r2SCAN+rVV10//rev-vdW-DF2 gives the elementary step Rh(hfac)(CO)<sub>2</sub>* → Rh(CF<sub>3</sub>C(O)CC(CF<sub>3</sub>)O)(CO)<sub>2</sub>* + H* on NH-precovered Rh(211) (5.6 NH/nm²) (1.78 nm² cell, hfac: hexafluoroacetylacetonate) (remark: the same calculation in rev-vdW-DF2 missed its lab check on clean surfaces' barriers; the slab's lower magnetic state isn't used) an activation energy from the adsorbed reactant of 1.24 eV and a transition-state energy referenced to the vapor-phase reactant of -2.10 eV.
RPBE//rev-vdW-DF2 gives H atom transfer from adsorbed CH<sub>2</sub>OH to the Al-terminated Ni<sub>2</sub>Al<sub>3</sub>(10-11) surface, leaving HCHO* an activation energy from the adsorbed reactant of 0.63 eV.
optB88-vdW//rev-vdW-DF2 predicts that HCOOH* → HCO* + OH* on (CH<sub>3</sub>)<sub>3</sub>CN-precovered Mo(321) (3.0 (CH<sub>3</sub>)<sub>3</sub>CN/nm²) (cell cross-section 1.67 nm^2) (remark: the same calculation in rev-vdW-DF2 missed its lab check on clean surfaces' barriers; the layer rearranges into a lower form than its reference; the layer has a lower arrangement that the search missed; counts from the reactant's rearranged layer; the top may be too high, as its layer is in a higher form than the reactant's; the search may have missed a lower arrangement of the layer) has an activation energy from the adsorbed reactant of 0.36 eV.
RPBE//rev-vdW-DF2 gives the decomposition of surface-bound SiCl<sub>2</sub>F to surface-bound SiClF and Cl on Si-terminated ZrSi<sub>2</sub>(021) (c < a < b) (remark: the saddle has no imaginary mode on a rigid slab; the barrier may be too low, as DFT didn't follow the whole path) an activation energy from the adsorbed reactant of 0.60 eV.
r2SCAN+rVV10//rev-vdW-DF2 predicts that *HCOOH → *COOH + *H over Ir(100) (remark: the same calculation in rev-vdW-DF2 missed its lab check) has an activation energy from the adsorbed reactant of 0.36 eV and a transition-state energy referenced to the vapor-phase reactant of -0.69 eV.
r2SCAN+rVV10//rev-vdW-DF2 predicts that the reaction Ru(Me-amd)2(CO)2* → Ru(CH3NC(CH3)NCH2)(Me-amd)(CO)2* + H* on Al-terminated RuAl(100) precovered with 13.6 H per nm² (1.61 nm² cell, Me-amd: N,N'-dimethylacetamidinate) (remark: the same calculation in rev-vdW-DF2 missed its lab check on clean surfaces' barriers) has an activation energy from the adsorbed reactant of 0.99 eV and a transition-state energy referenced to the vapor-phase reactant of -2.75 eV.
RPBE//rev-vdW-DF2 predicts that the reaction CH3OH* → CH3O* + H* on Ru(0001) precovered with 2.0 CH2CHCHCH2 per nm² (1.02 nm² cell) (remark: the reactant is unbound in this method, so this means little) has an activation energy from the adsorbed reactant of 0.68 eV.
r2SCAN+rVV10//rev-vdW-DF2 predicts that the surface reaction CH<sub>2</sub>CNH* → CH<sub>2</sub>CN* + H* over η2-CuAl(001) (Al/Cu termination, b < c < a setting) (remark: the same calculation in rev-vdW-DF2 missed its lab check) has an activation energy from the adsorbed reactant of 1.66 eV and a transition-state energy referenced to the vapor-phase reactant of -1.25 eV.
RPBE//rev-vdW-DF2 predicts that Hf(NH)Br<sub>3</sub>(ads) → Hf(NH)Br<sub>2</sub>(ads) + Br(ads) on HfN(100) with mixed Hf/N termination has an activation energy from the adsorbed reactant of 0.66 eV.
rev-vdW-DF2 gives the reaction HCl* → Cl* + H* on Al-terminated γ-TiAl(110) precovered with 11.0 Cl per nm² (cell cross-section 1.37 nm^2) (remark: this method missed its lab check on clean surfaces' barriers; the surface itself rearranges; the layer rearranges into a lower form than its reference; the layer has a lower arrangement that the search missed; counts from the reactant's rearranged layer; the top may be too high, as its layer is in a higher form than the reactant's; may include a further rebuilding of the surface; the layer is metastable) an activation energy from the adsorbed reactant of 2.11 eV.
r2SCAN+rVV10//rev-vdW-DF2 gives the reaction Zr(cyclo[C(CH2)CHCHCHCH])(CH3O)(MeCp)(CH3)* → Zr(CH3O)(MeCp)(CH3)* + cyclo[C(CH2)CHCHCHCH]* on Al-terminated D023-ZrAl3(110) (remark: the same calculation in rev-vdW-DF2 missed its lab check; the saddle is mainly another motion than the bond's breaking) an activation energy from the adsorbed reactant of 1.19 eV.
r2SCAN+rVV10//rev-vdW-DF2 gives the formation of SiHI<sub>2</sub>* and H* from SiH<sub>2</sub>I<sub>2</sub>* on the Ni/Si-terminated NiSi(111) slab with Ni preadsorbed at an areal density of 7.8 nm⁻² (cell cross-section 1.16 nm^2) (remark: the same calculation in rev-vdW-DF2 missed its lab check on clean surfaces' barriers; the surface itself rearranges; an adsorbate has partly split; an adsorbed state may be short-lived; it may split as it lands; the path may rise further; only an estimate, as no saddle converged; further bonds break past the saddle; the top lies below the separated reactants or products) an activation energy from the adsorbed reactant of 0.01 eV.
rev-vdW-DF2 gives the elementary step cyclo[CH(SiCl<sub>2</sub>)CHCHCHCH]_ads → Cp_ads + SiCl<sub>2</sub>_ads at the silicon/titanium-terminated Ti<sub>5</sub>Si<sub>3</sub>(0001) surface (remark: this method missed its lab check; the program warned about an electronic state; the saddle has no imaginary mode on a rigid slab; the barrier may be too low, as DFT didn't follow the whole path) an activation energy from the adsorbed reactant of 0.12 eV.
RPBE//rev-vdW-DF2 gives the reaction Pt(MeCp)* → Pt(cyclo[C(CH2)CHCHCHCH])* + H* on Pt(111) (remark: the barrier may be too low, as DFT didn't follow the whole path) an activation energy from the adsorbed reactant of 0.95 eV.
r2SCAN+rVV10//rev-vdW-DF2 predicts that the reaction IrF6* → IrF5* + F* on Si-terminated IrSi(011) (axes b < a < c) precovered with 7.6 Si per nm² (1.57 nm² cell) (remark: the same calculation in rev-vdW-DF2 missed its lab check on clean surfaces' barriers; the surface itself rearranges; an adsorbed state may be short-lived; it may split as it lands; further bonds break past the saddle) has an activation energy from the adsorbed reactant of 0.16 eV.
optB88-vdW//rev-vdW-DF2 predicts that H atom transfer from adsorbed HCN to the Al-terminated NiAl(100) surface, leaving CN* (remark: the same calculation in rev-vdW-DF2 missed its lab check) has an activation energy from the adsorbed reactant of 1.26 eV and a transition-state energy referenced to the vapor-phase reactant of -1.26 eV.
rev-vdW-DF2 gives the reaction Ti(NH2)Cp2* → TiCp2* + NH2* on N/Ti-terminated TiN(100) (remark: this method missed its lab check) an activation energy from the adsorbed reactant of 1.64 eV.
optB88-vdW//rev-vdW-DF2 predicts that the reaction Hf(N(CH3)2)3(Cp)* → Hf(CH3NCH2)(N(CH3)2)2(Cp)* + H* on Si-terminated HfSi(210) (axes b < c < a) (remark: the same calculation in rev-vdW-DF2 missed its lab check; DFT didn't follow the whole path) has an activation energy from the adsorbed reactant of 0.90 eV and a transition-state energy referenced to the vapor-phase reactant of -0.86 eV.
rev-vdW-DF2 gives the step CCHCC* → CHCC* + C* on θ-CuAl<sub>2</sub>(101) terminated by both Al and Cu (remark: this method missed its lab check; the surface itself rearranges) an activation energy from the adsorbed reactant of 1.02 eV.
RPBE//rev-vdW-DF2 gives Co(NO)* → Co* + NO* on the Co/Si-terminated CoSi<sub>2</sub>(110) surface an activation energy from the adsorbed reactant of 0.16 eV.
rev-vdW-DF2 gives *HCOOH → *COOH + *H over Co(0001) (remark: this method missed its lab check; the barrier may be far too high, as the path may not begin at the reactant's lowest pose; the saddle is mainly another motion than the bond's breaking) an activation energy from the adsorbed reactant of 0.35 eV and a transition-state energy referenced to the vapor-phase reactant of -0.31 eV.
RPBE//rev-vdW-DF2 gives MoOCl<sub>4</sub>* → MoOCl<sub>3</sub>* + Cl* on tetragonal MoSi<sub>2</sub>(112), Si-terminated, 3.2 N(CH<sub>3</sub>)<sub>2</sub> nm⁻² precoverage (cell cross-section 1.24 nm^2) (remark: the barrier may be too high, as the path starts above the reactants' lowest state; the surface itself rearranges) an activation energy from the adsorbed reactant of 0.60 eV, a transition-state energy referenced to the vapor-phase reactant of 0.32 eV and a ΔE<sub>a</sub>,app (covered − clean), with gas-phase reference states of 1.80 eV.
optB88-vdW//rev-vdW-DF2 gives cyclo[CH(SiCl<sub>2</sub>)CHCHCHCH](ads) → cyclo[CH(SiCl)CHCHCHCH](ads) + Cl(ads) on Si-terminated C49-phase TiSi<sub>2</sub>(021) (axis convention a < c < b) (remark: the same calculation in rev-vdW-DF2 missed its lab check) an activation energy from the adsorbed reactant of 0.32 eV.